{"formula": "MoO2Br2* + Si* → MoO2Br* + SiBr* at the Si-terminated (110) facet of Mo3Si with 8.9 Si per nm² already preadsorbed", "case": "simulation cell of 1.35 nm² in the surface plane", "xc": "harmonic transition-state theory on RPBE//rev-vdW-DF2", "remark": "the surface itself rearranges; only an estimate, as no saddle converged; may be too fast, as any rise to the separated fragments isn't counted", "log10(k_f/s⁻¹) at 200 °C, per site at unit coverages": 11.5, "log10(k_f/s⁻¹) at 300 °C, per site at unit coverages": 11.7, "log10(k_f/s⁻¹) at 400 °C, per site at unit coverages": 11.8}
{"formula": "clean Pt(111)", "case": "surface Pt atom (bonded to 11 Pt, and to Al of the adsorbate; 2.2 Å below the adsorbate-free surface's top heavy atom; one of 3 alike) beside the adsorbed product of the step AlMe2* → AlMe* + Me* (earlier: AlMe3 monomer dissociates at its bond to Me), coverage 0.94 × 10¹⁴ cm⁻²", "xc": "r²SCAN+rVV10", "remark": "one Me had left the Al atom beforehand, which the equation doesn't show; the program warned about the relaxation's electronic state; the product may have lower forms", "d_min(Pt–Pt) [Å]": 2.72, "largest bond length d(Pt–Pt) [Å]": 2.81, "distance from surface Pt to the bonded Al atom of the adsorbate [Å]": 2.66}
{"formula": "α-cristobalite SiO2(101) surface with 4.9 single silanol groups per nm²", "case": "band of the antisymmetric Sn-N stretch of N bonded to two C and Sn (mixed with the skeletal bend at N bonded to two C and Sn; 2 modes per cell) at the reacting site after the step O-SiMe3* + Sn(NMe2)4 → O-Sn(NMe2)3* + SiMe3(NMe2) (earlier: SiMe3(NMe2) binds at O-H and loses NMe2 as HNMe2), lateral cell size 1.6 nm²", "xc": "rev-vdW-DF2", "remark": "such values missed their lab check in r2SCAN+rVV10; the product may have lower forms", "intensity-weighted harmonic frequency ΣI_iω_i/ΣI_i [1/cm]": 503}
{"formula": "the reaction WO2Cl2* → WO2Cl* + Cl* on Si-terminated tetragonal WSi2(112) precovered with 4.0 N(CH3)2 per nm²", "case": "1.24 nm² cell", "xc": "rev-vdW-DF2", "remark": "the saddle has no imaginary mode on a rigid slab; the surface itself rearranges; the layer rearranges into a higher form than its reference, and a lower one may exist", "W-Cl separation at the saddle point for the dissociating bond [Å]": 3.60, "net Bader charge of the adsorbate at the transition state [e]": -2.47, "zero-point energy correction to the forward activation energy [eV]": -0.02}